We ran r2SCAN on nickel incorporated on the rhodium sublattice in CsCl-type RhIn (Pm-3m, #221) (12.5% Ni-doped) and found that its length of lattice vector a is 3.196 Å, its average distance from the impurity site to the 8 nearest atoms is 2.745 Å and its volumetric strain based on volume per atom is -0.743 %.
When indium incorporated on the copper sublattice in 2H-YCuO2 (P6_3/mmc, #194) (1 out of 8) is calculated with r2SCAN, the length of lattice vector a is 3.543 Å, the lattice constant c is 11.48 Å, the average distance from the impurity site to the 2 nearest atoms is 2.172 Å and the volumetric strain based on volume per atom is 1.573 %.
We ran r2SCAN on Ti4NiC2 (Cmcm, #63) and found that its length of lattice vector a is 3.082 Å, its cell parameter along the b axis is 10.24 Å and its lattice constant c is 10.96 Å.
When CsHgTlCl6 (P312, #149) is calculated with r2SCAN, the length of lattice vector a is 6.866 Å, the lattice constant c is 7.816 Å, the volumetric mass density is 3.905 g cm⁻³, the mean NN distance is 2.720 Å and the smallest interatomic separation is 2.615 Å.
When hydrogen incorporated on the oxygen sublattice in wurtzite beryllia (1 out of 36) is calculated with r2SCAN, the length of lattice vector a is 2.686 Å, the lattice constant c is 4.402 Å, the average distance from the impurity site to the 4 nearest atoms is 1.770 Å and the volumetric strain based on volume per atom is 0.436 %.
When a 2D form of HfSe3 (hafnium triselenide) is calculated with r2SCAN, the length of lattice vector a is 3.744 Å, the cell parameter along the b axis is 5.456 Å and the thickness d from the bottommost to the topmost atom is 6.165 Å.
When InB3N4 (P3m1, #156) is calculated with r2SCAN, the length of lattice vector a is 2.775 Å and the lattice constant c is 9.542 Å.
We ran HSE06 on Cd2Zn4S3Te3 (P3m1, #156) and found that its length of lattice vector a is 4.191 Å and its lattice constant c is 20.69 Å.
We ran r2SCAN on cadmium incorporated on the gold sublattice (site 1 of 2) in ordered Ba2AuAs0.5P0.5 (P2/m, #10) (1 out of 8) and found that its length of lattice vector a is 8.175 Å, its cell parameter along the b axis is 4.762 Å, its lattice constant c is 8.261 Å, its average distance from the impurity site to the 6 nearest atoms is 3.634 Å and its volumetric strain based on volume per atom is 1.080 %.
When CaHf4Zn5 (P4/mmm) is calculated with r2SCAN, the length of lattice vector a is 3.335 Å, the lattice constant c is 16.77 Å, the volumetric mass density is 9.624 g cm⁻³, the mean NN distance is 2.853 Å and the smallest interatomic separation is 2.789 Å.
We ran r2SCAN on palladium incorporated on the nickel sublattice in LaNiP (P6_3/mmc, #194) (1 out of 12) and found that its length of lattice vector a is 4.036 Å, its lattice constant c is 16.46 Å, its average distance from the impurity site to the 3 nearest atoms is 2.450 Å and its volumetric strain based on volume per atom is 0.931 %.
When ordered In0.75Ga0.25Se (P-6m2, #187) is calculated with r²SCAN+D3(BJ), the length of lattice vector a is 3.949 Å and the lattice constant c is 33.56 Å.